Q: What does G0W0+BSE give for K2ZrTiO6 (space group Cm)?
A: The electron–hole binding energy of the lowest direct excitonic state is 1.014 eV, the lowest optically allowed excitonic transition energy is 3.586 eV and the refractive index at 589 nm including excitonic effects is 2.019.

Q: What does PBEsol give for ScInTeS5 (space group #1)?
A: The average electron effective mass is 1.10 m₀.

Task: estimate the r2SCAN result for Ag3PSe4 (space group Pmn21).
Answer: average electron effective mass 0.18 m₀

Task: estimate the r2SCAN result for Pb4CdS2Se3 (space group #160).
Answer: hole effective mass m_h* harmonically averaged over directions 0.247 m₀

Task: estimate the LDA result for C6H12O2 (space group P-1).
Answer: computed smallest valence-to-conduction band gap at the same k-point 5.132 eV

Task: estimate the HSE06 result for α-PbO2-type SnO2 (space group #60).
Answer: longest Sn bond length in the first coordination shell 2.106 Å

Task: estimate the PBEsol result for In6Al2O (space group #225) (same cell size and shape as Y6Al2O).
Answer: mean nearest-neighbour (NN) spacing 2.586 Å and average distance from the In site to its first coordination shell 2.370 Å

Q: What does PBEsol give for BaMgLa2O5 (space group Immm)?
A: The modulus of rigidity (Hill average) is 55.55 GPa, the modulus of elasticity (Hill average) is 143.9 GPa, the Poisson's ratio ν_H in the Hill approximation is 0.295, the polycrystalline longitudinal sound velocity is 5.509 km s⁻¹ and the shear sound speed (polycrystalline) is 2.970 km s⁻¹.

Q: What does HISS give for HfAl3C2N2 (space group #12) (same cell size and shape as HfMo3C2N2)?
A: The computed E_gap is 0.00 eV.

Task: estimate the TM result for VFe8 (space group #139) (+1.5% (001) biaxial strain) (remark: doubtful).
Answer: computed E_gap 0.00 eV

Q: What does PET-MAD-S 1.6 (machine-learned potential) give for RbMgIrCl6 (space group #149)?
A: The bulk modulus is 21 GPa.

Task: estimate the r2SCAN result for Hf3IrAu2Al3 (space group #189) (under 12 GPa).
Answer: average volume per atom 16.6 Å3/atom

Task: estimate the SevenNet-l3i5 (machine-learned potential) result for Co2Ni3Pd3 (space group #10) (-1% uniaxial deformation along [010]).
Answer: strain energy per atom 0.702 meV atom⁻¹ and σ (uniaxial, tension positive) -1.810 GPa

Task: estimate the r2SCAN result for Pd6AlSn (space group #38).
Answer: density 10.65 g cm⁻³, mean nearest-neighbour (NN) spacing 2.734 Å, a 7.866 Å, lattice constant b 5.575 Å, lattice parameter c 16.73 Å and mean bond length between the Sn site and its 12 nearest neighbours 2.811 Å

Q: What does N12 give for Cr2AuSe4 (space group Fd-3m)?
A: The electronic density of states near the Fermi level (within about 0.4 eV) is 0.389 states/eV per atom, the spin polarisation in the vicinity of the Fermi level is 59.02 % and the highest spin moment of any atom is 2.688 Bohr magnetons.

Q: What does HSE06 give for Na4CuI5 (space group R-3m)?
A: The density is 4.138 g cm⁻³, the mean nearest-neighbour (NN) spacing is 3.141 Å, the a is 4.448 Å, the lattice parameter c is 55.50 Å and the mean bond length between the Cu site and its 6 nearest neighbours is 2.988 Å.

Q: What does PBEsol give for Eu4MgIn3 (space group #166)?
A: The bulk modulus is 36 GPa.

Task: estimate the HSE06+D3(BJ) result for C10Br22 (space group #2) (remark: doubtful: the cells may differ in a second way, such as a distortion that only some of them made, so their differences needn't come from the stated change).
Answer: modulus of rigidity (Hill average) 5.21 GPa and modulus of elasticity (Hill average) 13.52 GPa

Q: What does SevenNet-l3i5 (machine-learned potential) give for Y2MnCu4As3 (space group #115)?
A: The ΔE_f is -0.50 eV/atom.

Q: What does LAK give for Ta5Ag3 (space group C2/m) (on the lattice of Mo5Ag3)?
A: The electronic density of states near the Fermi level (within about 0.2 eV) is 0.698 states/eV per atom.

Task: estimate the r2SCAN result for AuAsSe (space group P21/m).
Answer: a 4.018 Å, lattice constant b 3.743 Å, lattice parameter c 8.335 Å, density 9.316 g cm⁻³, mean nearest-neighbour (NN) spacing 2.537 Å and conventional-cell β 93.91 °

Q: What does HSE06+D3 give for Zr2Sn2S7Se (space group #156)?
A: The computed smallest valence-to-conduction band gap at the same k-point is 2.027 eV.

Q: What does HSE06 give for Sn2MgO3 (space group #31) (+2% (001) biaxial strain)?
A: The computed E_gap is 2.11 eV.

Q: What does PET-OMat-S (machine-learned potential) give for TiTaRh5Pt (space group #25)?
A: The average volume per atom is 14.7 Å3/atom.

Task: estimate the PBEsol result for TiNi4Pt5 (space group P4/mmm).
Answer: ΔE_f -0.28 eV/atom

Q: What does MACE-MPA-0 (machine-learned potential) give for PbPr2Sc2O7 (space group #139)?
A: The modulus of rigidity (Hill average) is 43.28 GPa, the modulus of elasticity (Hill average) is 118.1 GPa, the second-order elastic constant C11 is 244.6 GPa, the second-order elastic constant C12 is 70.33 GPa, the second-order elastic constant C13 is 108.0 GPa and the second-order elastic constant C33 is 252.1 GPa.

Task: estimate the PBEsol+SOC result for Lu2FeIn (space group #123) (same cell size and shape as Sc2FeIn).
Answer: electronic density of states near the Fermi level (within about 0.2 eV) 0.485 states/eV per atom

Task: estimate the r2SCAN result for TiNi2Pt (space group #123) (under biaxial strain of +3% in the (001) plane, other dimensions fixed).
Answer: mean nearest-neighbour (NN) spacing 2.658 Å, d_min(Ti–first shell) 2.658 Å and longest Ti bond length in the first coordination shell 2.702 Å

Q: What does TASK give for Sc3SbIn2F14 (space group #44) (under 20 GPa)?
A: The average electron effective mass is 2.65 m₀.

Task: estimate the HSE06 result for Sc2ZrIn (space group P4/mmm).
Answer: ΔE_f -0.30 eV/atom

Q: What does rMS-RPBEl give for MgZnGaAl2 (space group #107) (remark: doubtful: it includes the strain energy of another functional's geometry)?
A: The ΔE_f is -0.05 eV/atom.

Q: What does rigid-ion Morse (force field) give for Ge2SnSiO8 (space group Pmmm) (+2% uniaxial strain along [001])?
A: The strain energy per atom is 5.477 meV atom⁻¹ and the σ (uniaxial, tension positive) is 8.781 GPa.